DFT results

Q: What does r²SCAN ΔSCF give for a Ga atom (neighbours O at 1.83, 1.85, 1.86 and 1.87 Å; nearest metal Zn at 2.88 Å; 3.97 Å from the defect) at interstitial H (charge +1; as a hydroxyl; nearest metals In at 2.6 Å, Ga at 2.7 Å, Zn at 2.7 Å, Zn at 2.8 Å and Ga at 3.0 Å) in amorphous-phase InGaZnO₄ (remark: not checked against measurements; a learned potential made the glass; without the cell's charged background, about 0.2 eV higher per unit of positive charge)?
A: The EB(Ga 2p) − ⟨EB(Ga 2p, defect-free film)⟩ is -0.17 eV.